Calculated properties

When the Cu-Au-Ag compound CuAuAg<sub>4</sub> in #12 is calculated with DFT (r2SCAN), the average distance between Cu and its 12 nearest neighbours is 2.848 Å.